Simulation summary

When cubic NbCoRhIn (#216) is calculated with r2SCAN meta-GGA, the reflectance (450 nm) is 55 %, the reflectance (550 nm) is 58 %, the reflectance (633 nm) is 56 % and the reflectance (650 nm) is 55 %.

We ran r2SCAN meta-GGA on rhombohedral BaPt6Al12 (#166) and found that its reflectance (450 nm) is 55 %, its reflectance (550 nm) is 54 %, its reflectance (633 nm) is 56 % and its reflectance (650 nm) is 56 %.

When tetragonal ZrRhCu2 (#139) is calculated with r2SCAN meta-GGA, the reflectance (450 nm) is 56 %, the reflectance (550 nm) is 54 %, the reflectance (633 nm) is 49 % and the reflectance (650 nm) is 48 %.

We ran r2SCAN meta-GGA on Ba2IrN2 (I4/mmm) and found that its reflectance (450 nm) is 29 %, its reflectance (550 nm) is 22 %, its reflectance (633 nm) is 20 % and its reflectance (650 nm) is 19 %.

We ran r2SCAN meta-GGA on monoclinic ScHfAg (#12) and found that its reflectance (450 nm) is 54 %, its reflectance (550 nm) is 54 %, its reflectance (633 nm) is 60 % and its reflectance (650 nm) is 61 %.

When tetragonal Sc5Mg4Pt4 (#87) is calculated with r2SCAN meta-GGA, the reflectance (450 nm) is 47 %, the reflectance (550 nm) is 54 %, the reflectance (633 nm) is 56 % and the reflectance (650 nm) is 57 %.

We ran r2SCAN meta-GGA on tetragonal Ca2MgZn4In3 (#115) and found that its reflectance (450 nm) is 55 %, its reflectance (550 nm) is 60 %, its reflectance (633 nm) is 54 % and its reflectance (650 nm) is 52 %.

When hexagonal SmAuIn (#189) is calculated with r2SCAN meta-GGA, the reflectance (450 nm) is 50 %, the reflectance (550 nm) is 52 %, the reflectance (633 nm) is 55 % and the reflectance (650 nm) is 54 %.

We ran r2SCAN meta-GGA on monoclinic Ba2Pd6PtGe (#12) and found that its reflectance (450 nm) is 51 %, its reflectance (550 nm) is 53 %, its reflectance (633 nm) is 54 % and its reflectance (650 nm) is 54 %.

When La4Cu3Sb8 (I-42m) is calculated with r2SCAN+rVV10, the reflectance (450 nm) is 43 %, the reflectance (550 nm) is 43 %, the reflectance (633 nm) is 41 % and the reflectance (650 nm) is 41 %.

When tetragonal In4SbTe3 (#139) is calculated with r2SCAN+rVV10, the reflectance (450 nm) is 61 %, the reflectance (550 nm) is 52 %, the reflectance (633 nm) is 47 % and the reflectance (650 nm) is 45 %.

We ran r2SCAN meta-GGA on tetragonal K4PdO4 (#87) and found that its reflectance (450 nm) is 9 %, its reflectance (550 nm) is 11 %, its reflectance (633 nm) is 21 % and its reflectance (650 nm) is 17 %.

We ran r2SCAN meta-GGA on monoclinic Ti3AuC (#11) and found that its reflectance (450 nm) is 47 %, its reflectance (550 nm) is 53 %, its reflectance (633 nm) is 55 % and its reflectance (650 nm) is 56 %.

We ran r2SCAN meta-GGA on hexagonal Mg2Ni3Si (#194) and found that its reflectance (450 nm) is 47 %, its reflectance (550 nm) is 55 %, its reflectance (633 nm) is 61 % and its reflectance (650 nm) is 61 %.

We ran r2SCAN meta-GGA on BaRuSn3 (I4mm) and found that its reflectance (450 nm) is 42 %, its reflectance (550 nm) is 48 %, its reflectance (633 nm) is 51 % and its reflectance (650 nm) is 53 %.

We ran r2SCAN meta-GGA on CaAg4Al2 (I4/mmm) and found that its reflectance (450 nm) is 65 %, its reflectance (550 nm) is 60 %, its reflectance (633 nm) is 65 % and its reflectance (650 nm) is 66 %.

When orthorhombic YGe3 (#63) is calculated with r2SCAN meta-GGA, the reflectance (450 nm) is 56 %, the reflectance (550 nm) is 63 %, the reflectance (633 nm) is 67 % and the reflectance (650 nm) is 67 %.

We ran r2SCAN meta-GGA on orthorhombic BaAg7Al5 (#44) and found that its reflectance (450 nm) is 64 %, its reflectance (550 nm) is 66 %, its reflectance (633 nm) is 68 % and its reflectance (650 nm) is 69 %.

When trigonal TiPt3Zn2 (#164) is calculated with r2SCAN meta-GGA, the reflectance (450 nm) is 41 %, the reflectance (550 nm) is 47 %, the reflectance (633 nm) is 54 % and the reflectance (650 nm) is 55 %.

When Sr2MgPt4Al3 (P-4m2) is calculated with r2SCAN meta-GGA, the reflectance (450 nm) is 56 %, the reflectance (550 nm) is 66 %, the reflectance (633 nm) is 66 % and the reflectance (650 nm) is 66 %.

We ran r2SCAN+rVV10 on trigonal Bi3Te2S (#164) and found that its reflectance (450 nm) is 65 %, its reflectance (550 nm) is 58 %, its reflectance (633 nm) is 53 % and its reflectance (650 nm) is 52 %.

When orthorhombic ScGe (#63) is calculated with r2SCAN meta-GGA, the reflectance (450 nm) is 43 %, the reflectance (550 nm) is 45 %, the reflectance (633 nm) is 44 % and the reflectance (650 nm) is 44 %.

We ran r2SCAN meta-GGA on monoclinic LaMg3Cu (#11) and found that its reflectance (450 nm) is 64 %, its reflectance (550 nm) is 68 %, its reflectance (633 nm) is 69 % and its reflectance (650 nm) is 69 %.

When orthorhombic Mg3Au2Ga3 (#63) is calculated with r2SCAN meta-GGA, the reflectance (450 nm) is 64 %, the reflectance (550 nm) is 61 %, the reflectance (633 nm) is 67 % and the reflectance (650 nm) is 68 %.

We ran r2SCAN meta-GGA on tetragonal LaIr4B4 (#86) and found that its reflectance (450 nm) is 44 %, its reflectance (550 nm) is 47 %, its reflectance (633 nm) is 47 % and its reflectance (650 nm) is 47 %.

We ran r2SCAN meta-GGA on orthorhombic PtGa (#62) and found that its reflectance (450 nm) is 52 %, its reflectance (550 nm) is 51 %, its reflectance (633 nm) is 52 % and its reflectance (650 nm) is 52 %.

We ran r2SCAN meta-GGA on orthorhombic SrCu2GaAl2 (#63) and found that its reflectance (450 nm) is 59 %, its reflectance (550 nm) is 60 %, its reflectance (633 nm) is 58 % and its reflectance (650 nm) is 57 %.

When monoclinic Mg8Pd2Ga (#8) is calculated with r2SCAN meta-GGA, the reflectance (450 nm) is 73 %, the reflectance (550 nm) is 76 %, the reflectance (633 nm) is 75 % and the reflectance (650 nm) is 74 %.

We ran r2SCAN meta-GGA on hexagonal Sc3RuIn3Sn2 (#189) and found that its reflectance (450 nm) is 55 %, its reflectance (550 nm) is 52 %, its reflectance (633 nm) is 46 % and its reflectance (650 nm) is 45 %.

We ran r2SCAN meta-GGA on tetragonal Zr5ZnAl4 (#123) and found that its reflectance (450 nm) is 49 %, its reflectance (550 nm) is 47 %, its reflectance (633 nm) is 50 % and its reflectance (650 nm) is 51 %.

When tetragonal CaCuAgGa2 (#119) is calculated with r2SCAN meta-GGA, the reflectance (450 nm) is 57 %, the reflectance (550 nm) is 69 %, the reflectance (633 nm) is 73 % and the reflectance (650 nm) is 72 %.

When orthorhombic SrPdIn4 (#63) is calculated with r2SCAN meta-GGA, the reflectance (450 nm) is 64 %, the reflectance (550 nm) is 69 %, the reflectance (633 nm) is 72 % and the reflectance (650 nm) is 73 %.